Compound  Symmetry  Functional  Result
Cs7Cu6F19  P21/c  HSE06  calculated minimum direct energy gap 4.70 eV
Zr₂ScC₂  Immm  r²SCAN  Sc 3d projected DOS at the Fermi level (states/eV per Sc atom) 0.70; Zr 4d projected DOS at the Fermi level (states/eV per Zr atom) 0.55; C 2p projected DOS at the Fermi level (states/eV per C atom) 0.080